First-principles data

A (103) slab of lead yttrium oxide PbY2O2 in I4/mmm was studied in r²SCAN, where its work function equals 3.33 eV.
the indium selenide In4Se3 in Pnnm was studied in evGW0, where its theoretical bandgap energy equals 0.80 eV. As measured, it has a band gap of 0.65 eV (approximate).
Within PBEsol, the Zr-Au compound ZrAu3 in Pmmn is found to have an average volume per atom of 17.8 Å³/atom.
H_i in scandium indium telluride Sc3In2Te6 in C2/m was studied in r2SCAN+rVV10, where its binding energy of a single interstitial H atom equals -0.89 eV, its ΔV_rel(H_i) equals 16.3 Å3 and its net spin moment change of the simulation cell after inserting one hydrogen atom equals 0.00 μ_B.
Li3TeSe3Cl in R3m was studied in the study of doping limits (r2SCAN+rVV10, against HSE06's band edges), where its n-type doping limit below the conduction band minimum equals 0.30 eV and its p-type Fermi level limit above Ev equals 0.81 eV.
F_i in gadolinium gallium oxide Gd3Ga5O12 in Ia-3d was studied in r²SCAN (remark: with the framework broken), where its binding energy of a single interstitial F atom equals -0.19 eV.
Within r²SCAN, a (11-22) slab of Ti9O2N4 in P-3c1 is found to have a γ_surf of 2.26 J/m².
the mercury zirconium sulfide HgZrS2 in P-1 was studied in vdW-DF3-opt2, where its density equals 5.91 g/cm³, its energy relative to competing phases equals 24 meV/atom and its density of states at the Fermi energy equals 0.23 per eV per atom.